DFT results

We ran GGA-PBEsol on (Y, F) co-substituted perovskite BaTiO3 (1 Y on Ti sites and 1 F on O sites per 8 formula units) (stress-free P1 cell, most stable ordering found, pseudocubic frame with a ≤ b ≤ c) (remark: not checked against measurements; the cell is polar, so this may be a frozen ferroelectric's response; includes local shifts around the defects) and found that its ionic polarization P_ion (nominal charges) is 16.8 μC/cm². We ran optB88-vdW//r²SCAN+rVV10 on the reaction MoCl5 → MoCl4* + Cl* at a full inhibitor layer of diethyl sulfide (bound by Et2S → C2H5S* + C2H5*; 2.6 per nm²), less one molecule per cell, on bare Mo(110) (1.54 nm² cell) (remark: not checked against measurements; an unconfirmed saddle; the inhibitors move aside, over an unknown barrier; the reference layer relaxed to a lower form) and found that its ΔE‡ relative to the separated reactants is -5.82 eV and its Ea from the adsorbed state is 0.35 eV. When the gas-phase reaction NbI4 → NbI3 + I is calculated with a collision-limit estimate on r²SCAN-D4//PBE0-D3(BJ) with Lindemann falloff (remark: not checked against measurements), the log10 of the upper limit to the rate constant in s⁻¹ at 300 °C in 100 Pa of N2 is -9.4. When Pt on Ga's site in wurtzite GaN [P63mc] (charge 0, spin 3/2, about C3v symmetry, nucleus: Ga with 4 N at 1.93 to 1.95 Å, 3.2 Å from the atom with the most spin, mean of 3 alike) is calculated with r²SCAN on HSE06 geometries (remark: the isotropic part lacks core polarization; in a test radical the isotropic part was over 25% off the all-electron value), the A_iso(⁶⁹Ga) is -1.12 MHz and the anisotropic part (A∥ − a_iso)/2 of the ⁶⁹Ga hyperfine interaction is 0.91 MHz. We ran r²SCAN on an O atom (bonded to 1 In, 1 Ga and 1 Zn; to 2 Ga and 1 Zn without the defect; 3.05 Å from the defect) at an O vacancy holding one H (charge -1; as H on metal; the missing O was bonded to 1 In, 2 Ga and 1 Zn; nearest metals Ga at 1.8 Å, Ga at 2.1 Å, In at 2.3 Å, Zn at 2.4 Å and In at 3.7 Å) in non-crystalline InGaZnO4 (remark: such values missed their lab check; a learned potential made the glass; metals trap two of the electrons, and in HSE06 such forms are almost never as stable as charge +1) and found that its ¹⁷O quadrupole coupling constant (C_Q) is -4.83 MHz and its η (EFG) is 0.88. When a C atom (in C10H24MoN3; bonded to 3 H and C; 3.7 Å above the adsorbate-free surface's top heavy atom; one of 3 alike) of the adsorbed product of the step O-H* + Mo(NtBu)2(NMe2)2 → O-Mo(NtBu)2(NMe2)* + HNMe2 on hydroxylated m-HfO2(-111) slab with 2.3 singly coordinated and 2.3 bridge-bonded OH groups per nm² of surface (θ = 0.76 nm⁻²) is calculated with r²SCAN ΔSCF on r²SCAN+rVV10 geometries (remark: not checked against measurements; the product may have lower forms), the core-level C 1s binding-energy shift (relative to C bonded to 3 H and C in gaseous Mo(NtBu)2(NMe2)2) is 0.28 eV, the initial-state part of the C 1s shift (relative to C bonded to 3 H and C in gaseous Mo(NtBu)2(NMe2)2) is 1.01 eV and the final-state (screening) part of the C 1s shift (relative to C bonded to 3 H and C in gaseous Mo(NtBu)2(NMe2)2) is -0.73 eV. We ran harmonic transition-state theory on RPBE//rev-vdW-DF2 on *Al(CH3)2 + *TaI5 → *Al(CH3)2I + *TaI4 on Al-terminated Al3Ta(110) (remark: a lower minimum lies just before the saddle; further bonds break past the saddle) and found that its lg(kf/s⁻¹) at 200 °C, site-normalised, unit coverages is 11.4, its lg(kf/s⁻¹) at 300 °C, site-normalised, unit coverages is 11.5 and its lg(kf/s⁻¹) at 400 °C, site-normalised, unit coverages is 11.6. We ran RPBE//rev-vdW-DF2 on CH3CH(CH2)OH(ads) → CH3CH(CH)OH(ads) + H(ads) on the Rh(111) surface and found that its barrier height from the adsorbed reactant to the transition state is 0.56 eV. We ran r²SCAN on potassium on a lattice site in diamond (C) and found that its nearest-neighbor K-C distance (charge state +1) is 1.84 Å, its off-center distance of the K dopant, charge state +1 is 0.37 Å, its nearest-neighbor K-C distance (charge state 0) is 1.77 Å, its off-center distance of the K dopant, charge state 0 is 0.54 Å, its nearest-neighbor K-C distance (charge state -1) is 1.95 Å and its off-center distance of the K dopant, charge state -1 is 0.19 Å. We ran transition-state theory on optB88-vdW//r²SCAN+rVV10 on the reaction MoF6 → MoF5* + F* at a full inhibitor layer of 3-hexyne (bound by hexyne → C6H9* + ½ H2; 3.4 per nm²), less one molecule per cell, on bare W(110) (1.48 nm² cell, gas at 10 Pa) (remark: not checked against measurements; an unconfirmed saddle; with estimated vibrations) and found that its log10 of the net rate per site in s⁻¹ at 250 °C, ignoring competing reactions is 4.2, its log10 of the net rate per site in s⁻¹ at 400 °C, ignoring competing reactions is 4.1 and its log10 of the net rate per site in s⁻¹ at 550 °C, ignoring competing reactions is 4.1. We ran r²SCAN+rVV10 on an isolated Rh adatom on Ta(100) (remark: this method missed its lab check on barriers; the program warned about an electronic state) and found that its hopping barrier along the easiest diffusion direction is 1.920 eV. We ran HSE06 on r²SCAN geometries on an O atom (bonded to 4 In; 2.71 Å from the defect) at an O vacancy (charge 0; the missing O was bonded to 4 In; nearest metals In at 1.6 Å, In at 1.8 Å, In at 2.4 Å, In at 2.5 Å and In at 3.7 Å) in non-crystalline In2O3 (remark: such values missed their lab check; a learned potential made the glass) and found that its ¹⁷O quadrupole coupling constant (C_Q) is 3.23 MHz. We ran r²SCAN+rVV10 on the etch step (*O)3SiF + HF(g) → (*O)2SiF2 + *OH (HF breaking the Si-O back bond) on a-SiO2 with a free-OH surface coverage of 1.4 groups/nm² (site: Si, initial bonds: F 1.58 Å, O 1.62 Å, O 1.64 Å, O 1.66 Å, bond broken: 1.66 Å, cell area: 1.45 nm²) (remark: one patch of a glass that a learned potential made; one site of one small amorphous model; the surface is metastable, as it has a lower form) and found that its change in outward dipole moment per cell from the initial surface to the adsorbed products is -0.15 e Å. When the gas-phase reaction Ru(iPr-fmd)2 → Ru(iPr-fmd) + iPr-fmd (iPr-fmd: N,N'-diisopropylformamidinato) is calculated with PBE0-D3(BJ), the Ru-N bond length to the leaving ligand in the reactant is 2.078 Å, the total Wiberg-Mayer bond order to the leaving ligand is 0.97, the Bader charge of the leaving ligand in the reactant is -0.49 e and the electronic dissociation energy to frozen fragments is 467 kJ/mol. We ran r²SCAN+rVV10 on one Cl2 molecule in organosilicate glass (SiCOH) with CH2 as a quarter of its bridges (modelled as Si32C16O48H32) (at one cell's bottleneck, in a ring of 8 Si, 1 C and 7 O atoms, centred 1.9 Å from the nearest atom of the undisturbed glass, closest contact Cl to H 2.37 Å) (remark: not checked against measurements; the glass is a bond-switching model; for the intact gas, which may also react with the glass; one of the path's saddles is unconfirmed, so the barrier may be too low) and found that its activation energy for permeation, from the gas phase to the top of the easiest path through the glass is 3.86 eV, its diffusion energy barrier ΔE_diff (top of the easiest pathway through the glass, with the lowest-energy site as zero) is 4.38 eV and its ΔZPE (permeation barrier) is 0.05 eV. We ran ωB97X-D3(BJ) on gaseous GeCl3(OAc)⁺ (doublet, cation of: (acetato)trichlorogermane) and found that its minimum bond angle θ(Cl–Ge–O) is 54 deg, its largest Cl–Ge–O bond angle is 121 deg and its O–Ge–O valence angle is 46 deg. When atomic Cl adsorbed on fluorinated α-Al2O3(0001), with 15.3 bridging F per nm² (θ = 0.73 nm⁻²) is calculated with r²SCAN+rVV10, the closest nonbonded contact between adsorbate Cl and surface F is 2.81 Å. We ran r²SCAN with HSE06 band edges on a lead-on-silicon substitution in 3C-SiC [#216] and found that its only thermodynamically stable charge state is 0.00 e. When interstitial tantalum in Si-I (charge +2, spin 3/2, about Td symmetry, nucleus: Si with 4 Si at 2.35 to 2.36 Å, 9.73 Å from the atom with the most spin, mean of 12 alike) is calculated with HSE (remark: sensitive to the k-mesh; the isotropic part lacks core polarization), the A_iso(²⁹Si) is -0.90 MHz and the anisotropic ²⁹Si hyperfine constant b (A∥ = a + 2b) is -0.10 MHz. When CF3C(O)2CHC(O)CF(O)O on the (111) surface of copper is calculated with rev-vdW-DF2, the minimum adsorbate–surface O–Cu distance is 1.95 Å, the minimum adsorbate–surface C–Cu distance is 2.16 Å, the longest oxygen-carbon bond length in the adsorbate is 1.43 Å, the maximum C-C bond length within the adsorbate is 1.60 Å and the longest carbon-fluorine bond length in the adsorbate is 1.39 Å. We ran HSE06 (relaxed in HSE06) on self-trapped holes (a peroxide at charge +2) in amorphous In-Zn oxide (In:Zn = 1:2) (on atoms within a few Å of an O site at the top of the valence band, originally bonded to Zn at 1.99 Å, In at 2.12 Å, In at 2.41 Å, Zn at 2.49 Å, Fermi level at the conduction band minimum, against the perfect film) (remark: a learned potential made the glass; not checked against measurements, and a related check on crystals missed; one site in one model) and found that its formation energy of the defect in the +2 charge state is 2.64 eV. When an In atom (bonded to 6 O; 3.99 Å from the defect) at an O vacancy (charge 0; the missing O was bonded to 1 Ga and 3 Zn; nearest metals Ga at 1.4 Å, Zn at 1.7 Å, Zn at 2.0 Å, Zn at 2.2 Å and In at 2.9 Å) in amorphous In-Ga-Zn oxide (In:Ga:Zn = 1:1:2) is calculated with r²SCAN (remark: such values missed their lab check, which had only other elements; a learned potential made the glass), the ¹¹⁵In NQCC (C_Q) is -127 MHz and the η (EFG) is 0.67. We ran GGA-PBEsol on the (30-32) surface of Ru [P63/mmc] (unreconstructed, terrace ending in a close pair of planes, vicinal to (10-11), lowest-energy edge termination in PBEsol, whose least coordinated atom is Ru with 8 neighbours) (remark: not checked against measurements) and found that its E_surf is 3.45 J m-2. When single Cr atom on freestanding 1T-PtSe2 monolayer with one Se vacancy in the top Se layer (at the saddle point for penetration through the sheet) is calculated with r²SCAN+rVV10, the signed height from the midplane of the layer, positive above is -2.05 Å, the Bader charge on the Cr atom is 0.95 e, the atomic moment of chromium by Hirshfeld analysis is 3.96 Bohr magnetons, the net spin moment is 4 Bohr magnetons, the nearest-neighbor Cr–Se distance is 2.36 Å and the nearest-neighbor Cr–Pt distance is 2.78 Å. We ran PBE0-D3(BJ)//ωB97X-D3(BJ) on the gas-phase dissociative electron attachment e⁻ + SiH(NsBu2) → SiH⁻ + NsBu2 (remark: not checked against measurements) and found that its thermochemical threshold at 0 K is 2.51 eV. When L12 MgAg3 (cell and coordinates from the r²SCAN meta-GGA) is calculated with r²SCAN + SOC + Boltzmann transport with a constant mean free path (remark: not checked against measurements), the transverse orbital magnetoresistance ratio averaged over three axes for field times mean free path of 100 T nm is 2.5 %, the transverse orbital magnetoresistance ratio averaged over three axes for field times mean free path of 1000 T nm is 40 %, the longitudinal orbital magnetoresistance Δρ/ρ at Bℓ = 100 T nm, averaged over three axes is 1.1 % and the longitudinal orbital magnetoresistance Δρ/ρ at Bℓ = 1000 T nm, averaged over three axes is 14 %. We ran ωB97M-V//ωB97X-D3(BJ) on gaseous HfOI2 (name: diiodooxohafnium) and found that its Hf 5d character of the excess-electron orbital in the relaxed anion is 59 %, its Hf 6s character of the excess-electron orbital in the relaxed anion is 34 %, its proportion of the additional electron's orbital in the relaxed negative ion not described by the free atoms' occupied shells is 5 % and its r.m.s. radius of the attached electron's orbital in the geometry-optimised anion is 1.8 Å. We ran r²SCAN on an In atom (bonded to 5 O; 3.49 Å from the defect) at an O vacancy (charge 0; the missing O was bonded to 1 In and 2 Ga; nearest metals Ga at 1.6 Å, Ga at 1.9 Å, In at 2.0 Å, Ga at 3.2 Å and In at 3.2 Å) in amorphous ternary oxide containing indium and gallium in a mole ratio of 3 to 1 (remark: not checked against measurements; a learned potential made the glass; with the core hole its sign may differ) and found that its In 1s binding energy shift in the initial-state approximation, relative to the In mean in the pristine film is -0.49 eV and its defect-induced initial-state shift in the In 1s binding energy of the same atom is -0.14 eV. When the gas-phase dissociation RhF6⁻ → RhF5⁻ + F is calculated with ωB97M-V//ωB97X-D3(BJ) (remark: not checked against measurements; far from the other functionals), the D(0 K) is 2.43 eV. We ran ωB97X-D3(BJ) on gaseous WI (name: tungsten monoiodide) and found that its E_ZPE is 0.014 eV and its ωe is 219 cm⁻¹. When gaseous Ni(dmap)2 (name: bis(1-dimethylamino-2-propoxo)nickel) is calculated with B2GP-PLYP-D3(BJ)//ωB97X-D3(BJ) (remark: not checked against measurements), the adiabatic ionisation energy is 6.24 eV, the EA_ad is 0.52 eV and the vertical photodetachment energy of the anion is 1.03 eV. When AlMe3 adsorbed on fluorinated wurtzite ZnO(0001), with 5.6 bridging F per nm² (coverage 0.92 per nm², reacted: split into AlC2H6 (on F and Zn) and CH3 (on Zn), 1 Al-C bond opened) is calculated with ωB97M-V//r²SCAN+rVV10 (remark: not checked against measurements; the slab has an unscreened polarization field; counts from the monomer, though the vapour can be largely dimers; other products may be lower), the E_ads for reactive adsorption from the gas phase (negative if exothermic) is -2.97 eV.